DFT results

formula	space group	system	method	result
PtAu$_{8}$Ag$_{6}$(0001)	R$\bar{3}$	11.6 Å film	DFT (r2SCAN)	D(E) averaged from about 0.2 eV below to about 0.2 eV above E$_{F}$ 0.298 states/eV per atom
Ta$_{2}$CN(11$\bar{2}$0)	P$\bar{6}$m2	4.5 Å film	DFT (PBEsol)	D(E) averaged from about 0.2 eV below to about 0.2 eV above E$_{F}$ 0.751 states/eV per atom
Mg$_{2}$Rh$_{3}$Ge$_{2}$	R$\bar{3}$m	-	r²SCAN+SOC	D(E) averaged from about 0.2 eV below to about 0.2 eV above E$_{F}$ 0.444 states/eV per atom
La$_{2}$Rh$_{2}$In(100)	P4/mbm	3.8 Å film	DFT (r2SCAN)	D(E) averaged from about 0.2 eV below to about 0.2 eV above E$_{F}$ 0.685 states/eV per atom
Ir$_{2}$In$_{3}$	P$\bar{3}$m1	-	WC	D(E) averaged from about 0.2 eV below to about 0.2 eV above E$_{F}$ 0.611 states/eV per atom
Pt$_{5}$Au$_{4}$(100)	I4/mmm	8.5 Å film	DFT (PBEsol)	D(E) averaged from about 0.2 eV below to about 0.2 eV above E$_{F}$ 1.173 states/eV per atom
BaMg$_{2}$Au	R3m	-	DFT (r2SCAN)	D(E) averaged from about 0.2 eV below to about 0.2 eV above E$_{F}$ 0.609 states/eV per atom; average Fermi velocity 5.093 10⁵ m/s
Cr3Pd2	I4/mmm	-	MS-B86bl	D(E) averaged from about 0.2 eV below to about 0.2 eV above E$_{F}$ 0.954 states/eV per atom
MoRuGe$_{4}$(100)	P2$_{1}$/m	18.9 Å film	OFR2	D(E) averaged from about 0.2 eV below to about 0.2 eV above E$_{F}$ 0.392 states/eV per atom
TiCo$_{2}$Sn(110)	P4/mmm	8.7 Å film	DFT (LDA)	D(E) averaged from about 0.2 eV below to about 0.2 eV above E$_{F}$ 0.872 states/eV per atom
MgLaPdSi$_{2}$(100)	I$\bar{4}$m2	8.3 Å film	DFT (r2SCAN)	D(E) averaged from about 0.2 eV below to about 0.2 eV above E$_{F}$ 0.506 states/eV per atom
Mg$_{6}$RhBi$_{2}$(10$\bar{1}$0)	P$\bar{6}$2m	7.0 Å film	optB88-vdW	D(E) averaged from about 0.2 eV below to about 0.2 eV above E$_{F}$ 0.241 states/eV per atom
Ba$_{3}$LaO$_{4}$(010)	C2/m	3.8 Å film	vdW-DF-cx	D(E) averaged from about 0.2 eV below to about 0.2 eV above E$_{F}$ 0.347 states/eV per atom
Y$_{5}$Ir$_{2}$	-	(001) surface slab, about 7 Å thick, with Ru for the outermost Ir	HSE12+SOC	D(E) averaged from about 0.2 eV below to about 0.2 eV above E$_{F}$ 0.490 states/eV per atom
Y$_{2}$IrIn(110)	P4/mmm	9.7 Å film	DFT (r2SCAN)	D(E) averaged from about 0.2 eV below to about 0.2 eV above E$_{F}$ 0.635 states/eV per atom
RuCu5	C2/m	-	hybrid DFT (HSE06)	D(E) averaged from about 0.2 eV below to about 0.2 eV above E$_{F}$ 0.284 states/eV per atom